* low quartz (silicon(IV) oxide), Al_Si-F_i complex, charge -1, spin 1/2, about C1 symmetry, nucleus: F with 1 Si at 1.75 Å and 1 O at 1.99 Å, part of the defect, 1.99 Å from the atom with the most spin: DD-PBE0 on HSE06 geometries isotropic ¹⁹F hyperfine coupling a 389 MHz, axial ¹⁹F hyperfine coupling b (A∥ = a + 2b) 432 MHz, net spin on the atom (in its Voronoi cell) 0.206 electrons
* 4H-carborundum, F_C-O_i complex, 4H polytype, charge 0, spin 1/2, on the quasi-cubic site of C, about Cs symmetry, nucleus: F with 2 Si at 1.77 Å, part of the defect, 1.77 Å from the atom with the most spin: HSE06 (remark: probably depends on the cell's size; in a test radical the isotropic part was over 25% off the all-electron value) isotropic ¹⁹F hyperfine coupling a 564 MHz, axial ¹⁹F hyperfine coupling b (A∥ = a + 2b) 10.9 MHz
* wurtzite GaN (space group P63mc), F on N's site next to a vacancy of Ga, charge 0, spin 1/2, about C1 symmetry, nucleus: F with 3 Ga at 2.06 to 2.11 Å, part of the defect, 3.62 Å from the atom with the most spin: PBEsol on HSE06 geometries (remark: in a test radical the isotropic part was over 25% off the all-electron value) isotropic ¹⁹F hyperfine coupling a -5.42 MHz, axial ¹⁹F hyperfine coupling b (A∥ = a + 2b) 1.05 MHz
* m-hafnium(IV) oxide, F_i-H_i complex, charge -1, spin 1/2, about C1 symmetry, nucleus: F with 3 Hf at 2.10 to 2.49 Å and 2 O at 2.25 Å, part of the defect, 3.45 Å from the atom with the most spin: DD-PBE0 on HSE06 geometries (remark: this charge is never the stable one) isotropic ¹⁹F hyperfine coupling a 3.96 MHz, axial ¹⁹F hyperfine coupling b (A∥ = a + 2b) 2.54 MHz, net spin on the atom (in its Voronoi cell) 0.003 electrons
* hexagonal lanthanum sesquioxide (space group #164), F_O, charge 0, spin 1/2, on the O site with 6 La at a mean 2.73 Å, about C3v symmetry, nucleus: F with 6 La at 2.79 to 2.84 Å and 6 O at 3.08 to 3.11 Å, part of the defect, 5.04 Å from the atom with the most spin: DD-PBE0 on HSE06 geometries (remark: this charge is never the stable one; the defect's images may have set the spin's place) isotropic ¹⁹F hyperfine coupling a 0.47 MHz, axial ¹⁹F hyperfine coupling b (A∥ = a + 2b) 3.68 MHz, net spin on the atom (in its Voronoi cell) 0.021 electrons
* sinoite (disilicon dinitride oxide), F_O-H_i complex, charge -1, spin 1/2, about Cs symmetry, nucleus: F with 2 Si at 1.90 to 1.94 Å, part of the defect, 1.9 Å from the atom with the most spin: PBEsol on HSE06 geometries (remark: this charge is never the stable one; in a test radical the isotropic part was over 25% off the all-electron value) isotropic ¹⁹F hyperfine coupling a 241 MHz, axial ¹⁹F hyperfine coupling b (A∥ = a + 2b) 124 MHz
* indium gallium zinc oxide (InGaZnO4) (space group #10), F_O-F_i complex, Ga and Zn ordered in rows, charge +2, spin 1, on the O site with 2 Ga and 2 Zn at a mean 1.99 Å, about C1 symmetry, nucleus: F with 1 Ga at 1.84 Å, part of the defect, 5.86 Å from the atom with the most spin: r2SCAN on HSE06 geometries (remark: the defect's images may have set the spin's place; in a test radical the isotropic part was over 25% off the all-electron value) isotropic ¹⁹F hyperfine coupling a 0.05 MHz, axial ¹⁹F hyperfine coupling b (A∥ = a + 2b) -0.99 MHz
* diamond cubic Si (space group Fd-3m), interstitial F next to interstitial O, charge 0, spin 1/2, about Cs symmetry, nucleus: F with 1 Si at 1.63 Å, part of the defect, 2.4 Å from the atom with the most spin: HSE06 (remark: this charge is never the stable one; in a test radical the isotropic part was over 25% off the all-electron value) isotropic ¹⁹F hyperfine coupling a 260 MHz, axial ¹⁹F hyperfine coupling b (A∥ = a + 2b) 30.7 MHz
* monoclinic gallium sesquioxide, F_O-V_Ga complex, charge +1, spin 3/2, on the Ga site with 4 O at a mean 1.84 Å and the O site with 3 Ga at a mean 1.91 Å, about Cs symmetry, nucleus: F with 2 Ga at 1.96 Å, part of the defect, 3.06 Å from the atom with the most spin: DD-PBE0 on HSE06 geometries (remark: the ground state is unsure) isotropic ¹⁹F hyperfine coupling a 0.20 MHz, axial ¹⁹F hyperfine coupling b (A∥ = a + 2b) 2.44 MHz, net spin on the atom (in its Voronoi cell) 0.003 electrons